Simulation summary

When Nb$_{2}$MoAl$_{9}$ in Fmmm is calculated with PET-OMat-S (machine-learned potential) (remark: doubtful: the cell and its end members may not have kept one structure), the formation energy referenced to the I4/mmm phases of NbAl$_{3}$ and MoAl$_{3}$ is -8.578 meV/atom.